[PBEsol on rescaled r²SCAN geometries] Cu (space group Fm-3m, #225), decohesion at a (100) layer of antimony atoms substituting for copper, 3.92 Sb atoms/nm² (1 per 4 primitive surface cells), charge-neutral supercell, cleaved between atomic layers 1.79 Å apart (remark: not checked against measurements): relaxed work of separation W_sep (both surfaces combined) = 2.50 J m⁻²
[RPBE on rescaled r²SCAN geometries] Al (space group Fm-3m, #225), decohesion at a (111) layer of titanium atoms substituting for aluminum, 3.63 Ti atoms/nm² (1 per 4 primitive surface cells), charge-neutral supercell, cleaved between atomic layers 2.30 Å apart (remark: not checked against measurements; may be of another magnetic state): relaxed work of separation W_sep (both surfaces combined) = 1.704 J m⁻²